| Compound | System | Method | Remark | Minimum energy thermochemically required for the reaction at 0 K [eV] |
|---|---|---|---|---|
| gas-phase dissociative electron attachment e⁻ + SnCp(OH) → SnCp⁻ (rearranged) + OH | - | r2SCAN-D4//ωB97X-D3(BJ) | not checked against measurements | 3.04 |
| gas-phase dissociative ionization e⁻ + InMe(NiPr2) → InMe + NiPr2⁺ (rearranged) + 2 e⁻ | - | r2SCAN-D4//ωB97X-D3(BJ) | not checked against measurements | 6.29 |
| the gas-phase dissociative electron attachment e⁻ + TaMe3 → TaMe2⁻ + CH3 | - | ωB97M-V//ωB97X-D3(BJ) | not checked against measurements; a ground state's spin is unsure; spin-contaminated | 2.66 |
| the gas-phase dissociative ionization e⁻ + Ni(OMe)2 → Ni(OMe) + OCH3⁺ (rearranged) + 2 e⁻ | - | PBE0-D3(BJ)//ωB97X-D3(BJ) | not checked against measurements | 10.96 |
| the gas-phase dissociative electron attachment e⁻ + Ru(OH)3 → Ru(OH)2 + OH⁻ | - | B2GP-PLYP-D3(BJ)//ωB97X-D3(BJ) | not checked against measurements | 1.30 |
| the gas-phase dissociative ionization e⁻ + GeMe2(OMe)2 → GeMe2(OMe) + OCH3⁺ (rearranged) + 2 e⁻ | - | PBE0-D3(BJ)//ωB97X-D3(BJ) | not checked against measurements | 11.18 |
| gas-phase dissociative ionization e⁻ + GeMeEt → GeMe⁺ + C2H5 + 2 e⁻ | - | ωB97M-V//ωB97X-D3(BJ) | not checked against measurements | 9.44 |
| gas-phase negative ion formation via e⁻ + GeHBr$_3$ → GeBr$_3$ + H⁻ | - | r2SCAN-D4//ωB97X-D3(BJ) | not checked against measurements | 2.30 |
| gas-phase reaction e + SiHCl$_2$ → SiHCl + Cl⁺ + 2e | - | ωB97M-V//ωB97X-D3(BJ) | not checked against measurements | 16.23 |
| the gas-phase dissociative ionization e⁻ + BH3(AsH3) → BH3⁺ + AsH3 + 2 e⁻ | - | r2SCAN-D4//ωB97X-D3(BJ) | not checked against measurements | 12.47 |
| process BaO(g) + e⁻ → Ba(g) + O⁺(g) + 2e⁻ | - | ωB97M-V//ωB97X-D3(BJ) | not checked against measurements | 19.33 |
| gas-phase dissociative electron attachment e⁻ + Cr(acac) → Cr⁻ + acac | acac: acetylacetonato | ωB97M-V//ωB97X-D3(BJ) | not checked against measurements | 2.92 |